Computed values

AlTiC2 in #123, fixed HfAlC2 cell by PBEsol -> resistivity from phonons at 300 K (in the basal plane) 42.41 μΩ cm, resistivity from phonons at 300 K (along c) 32.91 μΩ cm, electron-phonon coupling constant λ 1.027, electrons' mean free path at 300 K 2.538 nm
B2Al4P5As in P3m1 by CHGNet 0.3.0 (machine-learned potential) -> volume 17.6 Å³/atom